Simulation summary

Within r2SCAN+rVV10, a Zn2HgSe3(101) slab [Cc] (top layer Se, then HgZn2Se, from the bulk band edges) is found to have an EA of 4.8 eV.
Within r2SCAN+rVV10, Pb4BiO8P [P-1] is found to have a distance between the nearest phosphorus and oxygen atoms of 1.54 Å, a distance between the nearest bismuth and oxygen atoms of 2.07 Å and a distance between the nearest lead and oxygen atoms of 2.20 Å.